Computed values

| formula | space group | case | functional | remark | boron-11 hyperfine tensor eigenvalue closest to zero [MHz] | boron-11 HFC principal value (second largest in magnitude) [MHz] | largest-magnitude principal value of the ¹¹B hyperfine tensor [MHz] | part of the ¹¹B hyperfine constant a_iso due to core-electron spin polarization [MHz] |
|---|---|---|---|---|---|---|---|---|
| boron nitride (BN) | F-43m | C_B–C_B, charge +1, spin 1/2, about Cs symmetry, nucleus: B with 4 N at 1.54 to 1.60 Å, 2.55 Å from the atom with the most spin, mean of 2 alike | hybrid DFT (HSE06) | in a test radical the isotropic part was over 25% off the all-electron value | 3.54 | 4.29 | 7.53 | -0.75 |